At the PBEsol level, cubic AgAl3 (space group Pm-3m, cubic) (lattice parameters set to CuAl3 values) shows a mean NN distance of 2.757 angstrom and an average distance from the Ag site to its 12 nearest neighbors of 2.757 angstrom.